Task: estimate the r2SCAN+rVV10 result for Ti(OMe)4 adsorbed on fluorinated monoclinic HfO2(-111), with 18.3 F per nm² (molecular adsorption, coverage 0.76 nm⁻²) (remark: the surface is metastable, as it has a lower form; a bond of the surface opens).
Answer: net charge of the adsorbed species by Bader partitioning 0.26 e and shift in the local vacuum level above the surface upon adsorption -1.86 eV

Task: estimate the harmonic transition-state theory on RPBE//rev-vdW-DF2 result for the surface reaction CCHCHCHCHC(ads) + O(ads) → CCHCHCCHC(ads) + OH(ads) on Rh(111).
Answer: log10 of the forward rate coefficient in s⁻¹ per surface site at 200 °C, for unit coverages of the reactants 1.2, log10 of the forward rate coefficient in s⁻¹ per surface site at 300 °C, for unit coverages of the reactants 3.4, log10 of the forward rate coefficient in s⁻¹ per surface site at 400 °C, for unit coverages of the reactants 5.0 and log10(k_rev/s⁻¹) at 300 °C, per site at unit coverages 7.5

Task: estimate the DFT (PBEsol) result for the band of the O-H stretch of hydrogen-bonded OH2 bonded to Ga (the 2nd highest in wavenumber of 5 such; one mode per cell) on GaN(0001), with OH on three in four of the top Ga atoms and H2O on the rest (1.0 nm² cell) (remark: the slab has an unscreened polarization field).
Answer: average length of the stretching bonds 1.024 Å

Q: What does r2SCAN with a full core hole give for an O atom (of a hydroxyl; neighbours Zn at 2.04 Å (which has 4 O), Zn at 2.09 Å (5 O), In at 2.15 Å (6 O); H at 0.987 Å; 0.99 Å from the defect) at interstitial H (charge +1; as a hydroxyl; nearest metals Zn at 2.4 Å, Zn at 2.5 Å, Zn at 2.6 Å, In at 2.7 Å and Zn at 2.9 Å) in InGaZnO4 with an amorphous structure (remark: such values missed their lab check; a learned potential made the glass; includes a lasting rearrangement of the glass)?
A: The O K-edge absorption onset shift relative to the same atom without the defect is 1.88 eV and the change in oxygen K-edge X-ray absorption centroid energy from that of the same atom without the defect is 0.90 eV.

Q: What does RPBE give for an ordered substitutional alloy with S occupying 1/8 of the As sites in GaAs (gallium arsenide) (F-43m, no. 216) (neutral Ga8As7S supercell, space group F-43m)?
A: The average lattice constant a (per host unit cell) is 5.826 Å.

Q: What does optB88-vdW//rev-vdW-DF2 give for adsorbed H2O + adsorbed I → adsorbed HI + adsorbed OH on Ru/Si-terminated CsCl-type RuSi(110) (remark: not checked against measurements)?
A: The ΔrE for separately adsorbed species is 0.89 eV.

Task: estimate the HSE06 hybrid DFT result for a Ga dangling bond (backed by three N) near the interface of SiO2 on the polar faces of GaN (0.7 Å into the GaN from interface 1, the Ga face, (0001), of GaN against SiO2, total charge 0, reaction: Ga• + H2 → Ga-H + H) (remark: one path at one site in one model; the released atom ends up bonded, not free; an end point may not be fully relaxed; not checked against measurements).
Answer: formation energy of the initial state from the neutral dangling bond and gas-phase H2 0.08 eV, TS energy referenced to the separated reactants, neutral dangling bond and gas-phase H2 1.00 eV, energy change from the isolated neutral dangling bond and gaseous H2 to the final state 0.74 eV and reaction energy at infinite separation of reactants and products 1.24 eV

Q: What does r2SCAN meta-GGA give for a free-standing (100) slab, 0.71 nm thick, of CoSi2 (cobalt disilicide) (Fm-3m, no. 225) (thickness 5 atomic layers, two Si-terminated surfaces, plus an ordered top-side Cl adlayer, areal density 7.1 at./nm²)?
A: The DOS at EF per conductor atom is 0.398 states/(eV atom).

Task: estimate the HSE06 hybrid DFT result for an O-vacancy defect with 2 added H near the interface of amorphous SiO2 on amorphous InGaZnO4, model 2 (5.7 Å into the a-SiO2 from interface 1) (remark: one site in one model; the passivant doesn't stay bonded at the defect; includes a wider rearrangement of the stack; its depth differs with its charge; not checked against measurements).
Answer: −ΔE for the capture of 2 free H atoms, EF at the VBM of a-InGaZnO4 8.52 eV and energy required to remove 2 H as free atoms, with EF at the mid-gap of amorphous InGaZnO4 5.89 eV

Q: What does RPBE//r2SCAN+rVV10 give for the reaction O-H* + HfCl4 → O-HfCl3* + HCl on TiN(111), with a full layer of O in the places of the next N, and H on one O in three (0.93 nm² cell) (remark: r2SCAN+rVV10 missed its lab check on barriers; a higher saddle may lie on the way; other bonds change too)?
A: The transition-state level, with the zero of energy at the separated reactants is 0.72 eV.

Q: What does transition-state theory on r2SCAN+rVV10 give for the reaction Si-CH3 + H2 → Si-H + CH4 of one molecule with one Si-CH3 bond in low-k organosilicate glass (SiCOH) with a 1:1 CH3:Si ratio (Si22C22O33H66 supercell) (attack at the Si of one SiO3C1 unit, 1.84 Å bond taken as typical, leaving C attached to 3 H and 1 Si at 110°, 111° and 113° to this bond) (remark: not checked against measurements; the glass is a bond-switching model; other bonds change too; no tunnelling or back reaction)?
A: The log10(A/s⁻¹) at 25 °C (ZPE term included in A) is 11.2, the log10 of the reaction rate constant k in s⁻¹ at 400 °C, starting from the molecular precursor state beside the bond is -11.7, the log10 of the reaction rate per bond in s⁻¹ at 400 °C, in equilibrium with the gas at 1 bar is -16.8, the log10(A/s⁻¹) at 400 °C (ZPE term included in A) is 11.2, the log10 of the reaction rate constant k in s⁻¹ at 900 °C, starting from the molecular precursor state beside the bond is -2.1 and the log10 of the reaction rate per bond in s⁻¹ at 900 °C, in equilibrium with the gas at 1 bar is -6.8.

Task: estimate the RPBE//rev-vdW-DF2 result for the reaction MoCl4* + SiCl3* → MoCl3* + SiCl4* on Si-terminated hexagonal MoSi2(10-11) (remark: the surface itself rearranges; only an estimate, as no saddle converged; further bonds break past the saddle).
Answer: ETS − EIS, with the reactants adsorbed separately as the initial state 0.62 eV

Task: estimate the r2SCAN+rVV10 result for the band of the rock of CH3 bonded to C (the 2nd highest in wavenumber of 3 such; 3 modes per cell) at the reacting site after the step O-H* + Hf(NEtMe)4 → O-Hf(NEtMe)3* + HNEtMe on Ge(100)-(2×1) surface made up of H–Ge–Ge–OH dimers with all OH groups on one side of the row (slab model with a cell area of 1.3 nm²) (remark: the product may have lower forms).
Answer: ω_harm (intensity-weighted mean) 893 cm^-1 and harmonic frequency of the deuterated isotopologue (D replacing H) 729 cm^-1

Task: estimate the transition-state theory on rev-vdW-DF2//r2SCAN+rVV10 result for the reaction N-HfCl(NH2)2* + NH3 → N-Hf(NH2)3* + HCl (co-reactant's ligand exchange; following N-H* + HfCl4 → N-HfCl3* + HCl and then N-HfCl3* + NH3 → N-HfCl2(NH2)* + HCl and then N-HfCl2(NH2)* + NH3 → N-HfCl(NH2)2* + HCl; the grafted Hf is bonded to one N and three NH2 of the surface) on β-Si3N4(0001) terminated with 6.0 NH2 and 6.0 NH groups per nm² (1.50 nm² simulation cell) (remark: r2SCAN+rVV10 missed its lab check on barriers; the products lie above the transition state).
Answer: log10 of the rate constant in s⁻¹ from the adsorbed state at 300 °C 4.2 and log10 of the rate constant in s⁻¹ from the adsorbed state at 400 °C 5.3

Q: What does r2SCAN meta-GGA give for a Ga atom (bonded to 4 O at 1.81 to 1.87 Å) in amorphous Ga-Zn-O with Ga:Zn = 1:1 (quenched sample no. 2, free of defects) (remark: such values missed their lab check; a learned potential made the glass)?
A: The NQCC C_Q for Ga-71 is 22.2 MHz and the ηQ is 0.30.

Task: estimate the r2SCAN+rVV10 result for the reaction Si-C + H2S → Si-SH + H-C of one molecule with one Si-C bond in amorphous Si36N22C28H54 (SiCN:H, [H] = 39 at.%) (attack at the Si of one SiN2C2 unit, 1.84 Å bond taken as typical, leaving C attached to 2 H and 2 Si at 106°, 113° and 114° to this bond) (remark: barely checked against measurements; the glass is a bond-switching model; probably about 0.2 eV too low, to judge by coupled cluster on molecules).
Answer: ΔE‡ (relative to the separated gas molecule and glass) 2.04 eV and energy barrier relative to the most stable pre-reaction complex at the bond 1.33 eV